First-principles data

Compound; Symmetry; Functional; Remark; ΔH_mix relative to In2O3 (R-3c) and Ti2O3 (R-3c) [meV/atom]
TiInO3; R3c; RPBE; doubtful: it includes the strain energy of another functional's geometry; 84.66